Simulation summary

With DFT-r2SCAN, we obtain for an O atom (bonded to 1 In, 1 Ga and 1 Zn at 1.83 to 2.09 Å) in amorphous InGaZnO4 of low density (4.75 g/cm³) (defect-free, quenched sample 8) (remark: such values missed their lab check; a learned potential made the glass) a C_Q (e²qQ/h) of ¹⁷O of -3.32 MHz and an EFG asymmetry parameter η of 0.83.